Computed values

Crystal	Case	Theory	Nearest-neighbour Ga–S distance [Å]
Ga adatom on free-standing 1L 1H-WS₂ with a V_W + 3V_S defect complex of adjacent sites, cut from the upper face	TS for passing through the sheet	r2SCAN+rVV10	2.54